Computed values

crystal	space group	system	method	ionization energy [eV]
Ba2MgF6	I4/mmm	(100) surface, 8.0 Å film	DFT-r2SCAN	7.58